First-principles data

[r2SCAN meta-GGA] HfZr2AuN in P4/mmm: bandgap calculated with spin–orbit coupling (SOC) = 0.00 eV
[r2SCAN meta-GGA] HfTa3Co2 in Fmm2: bandgap calculated with spin–orbit coupling (SOC) = 0.00 eV
[HSE06 hybrid DFT] BaAgBi in P6_3/mmc: bandgap calculated with spin–orbit coupling (SOC) = 0.00 eV
[r2SCAN meta-GGA] HfNb2Ga2 in P4/mbm: bandgap calculated with spin–orbit coupling (SOC) = 0.00 eV
[r2SCAN meta-GGA] LaIr2GaGe in P4/nmm: bandgap calculated with spin–orbit coupling (SOC) = 0.00 eV
[HSE06 hybrid DFT] Ba2PtSbN in P4/mmm: bandgap calculated with spin–orbit coupling (SOC) = 0.00 eV
[r2SCAN meta-GGA] Zr2Pt3CuSi4 in P-4m2: bandgap calculated with spin–orbit coupling (SOC) = 0.00 eV
[HSE06 hybrid DFT] Ba2PtGe in P21/m: bandgap calculated with spin–orbit coupling (SOC) = 0.00 eV